Calculations on monoclinic GaN10Sc6Y3 in Pm with PBEsol yield a mean distance from Y to its 6 nearest neighbours of 2.340 Å and a mean distance from Ga to its 6 nearest neighbours of 2.285 Å.
Calculations on orthorhombic GaN5Sc3Y in Cmcm with PBEsol yield a mean distance from Y to its 6 nearest neighbours of 2.301 Å.
Calculations on monoclinic Cl6LuY in C2 with PBE+D3(BJ) yield a mean distance from Y to its 6 nearest neighbours of 2.643 Å and a mean distance from Lu to its 6 nearest neighbours of 2.595 Å.
Calculations on Y5In3O12 in P1 with r²SCAN yield a mean distance from Y to its 6 nearest neighbours of 2.307 Å.
Calculations on orthorhombic In2N5Sc2Y in Imm2 with PBE yield a mean distance from Y to its 6 nearest neighbours of 2.381 Å.